DFT results

When Zr2KO2N [R3m] is calculated with r²SCAN, the B_0 is 145 GPa. When Ta2Ba3O8 [R-3m] is calculated with r²SCAN, the net magnetization is 0.0 Bohr magnetons per atom. When Zr3Hf2Ge5 [R-3m] is calculated with r²SCAN, the cell volume per atom is 20 Å3/atom. When GaHf [Cmcm] (slab: large) is calculated with r²SCAN (remark: −2.56 eV on another face), the fluorine adsorption energy calculated with the r²SCAN functional is -2.05 eV.